With r²SCAN-D4//ωB97X-D3(BJ), we obtain for gaseous MoF5(NHtBu) (name: (tert-butylamido)pentafluoromolybdenum) (remark: not checked against measurements; the ion is at best metastable) an AIE of 9.22 eV.
Calculations on interstitial oxygen in amorphous indium zinc oxide (In:Zn = 1:1) (charge 0, as a peroxide ion, with O bonded to Zn at 1.98 Å, Zn at 2.10 Å, In at 2.62 Å, and O bonded to Zn at 2.03 Å, In at 2.11 Å) with r2SCAN (remark: a learned potential made the glass) yield a d(O–O) of 1.495 Å, a highest harmonic vibrational frequency of the defect atoms (host fixed) of 862 cm⁻¹ and a mean Bader charge on those oxygen atoms of -0.71 e.